{"formula": "delafossite copper(I) ferrite", "xc": "Boltzmann equation in r2SCAN+U+rVV10", "off-diagonal share of the phonon thermal conductivity at room temperature in an r2SCAN+U BTE calculation [%]": 0.68, "avg. phonon Γ/ω (r2SCAN+U+vdW, 300 K) [%]": 2.03}
{"formula": "BiCsHg₃(111)", "sg": "No. 63", "xc": "r2SCAN+rVV10", "workfunction [eV]": 2.72}
{"formula": "Ni2B", "sg": "I4/mcm", "xc": "r2SCAN+rVV10", "ρ_calc [g cm⁻³]": 8.38, "energy relative to the most stable decomposition products [meV per atom]": -25, "crystal binding energy relative to isolated atoms [eV/atom]": 5.65, "D(EF) [per eV per atom]": 0.57, "expt.": "density = 7.9 g/cm³ (298 K)"}
{"formula": "HfNi₂Sb(112̄0)", "sg": "No. 194", "case": "spin-restricted", "xc": "DFT (r2SCAN)", "surface energy per unit area [J/m²]": 1.70}
{"formula": "Pb₃Te₄(112̄6)", "sg": "No. 166", "xc": "r2SCAN+rVV10", "surface energy per unit area [J/m²]": 0.29}
{"formula": "Co₃Fe₈O₁₆Zn", "sg": "No. 1", "xc": "r2SCAN+U with independent particles and r2SCAN+U's gap, where absorption reaches 1 per μm", "remark": "by direct transitions alone, 0.45 eV above the indirect gap", "absorption onset (α = 1 μm⁻¹) [eV]": 2.04}
{"formula": "V5GaC2", "sg": "P63/mmc", "case": "(10-10) surface", "xc": "r2SCAN+rVV10", "surface energy per unit area [J/m²]": 2.87}
{"formula": "CuIn₃Se₅(011̄)", "sg": "No. 1", "xc": "DFT (r2SCAN)", "surface energy per unit area [J/m²]": 0.44}
{"formula": "Cu₄Pr₃Si₄(112)", "sg": "No. 71", "xc": "DFT (r2SCAN)", "workfunction [eV]": 3.61}
{"formula": "SrMgCl4", "sg": "P2/c", "case": "temperature: 300", "xc": "DFT (r2SCAN)", "c-axis lattice thermal conductivity at room temperature from the Boltzmann transport equation with r2SCAN [W/mK]": 1.06, "κL(isotopically pure)/κL(natural) − 1 (r2SCAN, 300 K) [%]": 0.43}
{"formula": "N₂V₃(110)", "sg": "No. 31", "xc": "DFT (PBEsol)", "workfunction [eV]": 3.72}
{"formula": "chalcopyrite silver aluminium telluride", "xc": "DFT (r2SCAN)", "lattice contribution to the thermal conductivity at room temperature, maximized over direction (Boltzmann equation, r2SCAN functional) [W/mK]": 1.64}
{"formula": "Li₆MgSr₂", "sg": "No. 164", "xc": "G0W0@r2SCAN", "hot-electron lifetime at 2 eV (G0W0) [fs]": 2.7, "G0W0 electron inelastic scattering length at 2 eV [nm]": 1.2, "G0W0 electron inelastic scattering length at 5 eV [nm]": 0.3, "hot-hole lifetime at 2 eV (G0W0) [fs]": 1.8, "hole IMFP at 2 eV (G0W0) [nm]": 0.8}
{"formula": "F₅InMg", "sg": "No. 15", "xc": "an optimally tuned hybrid (PBE-based, with a spin-orbit correction)", "excess of the minimum direct energy gap over Eg as predicted by the optimally tuned hybrid [eV]": 0.00}
{"formula": "N₅Zr₈", "sg": "No. 166", "xc": "DFT (r2SCAN)", "incompressibility [GPa]": 186}
{"formula": "CCaLa", "sg": "No. 12", "xc": "DFT (r2SCAN)", "atomic volume [Å^3/atom]": 31.4}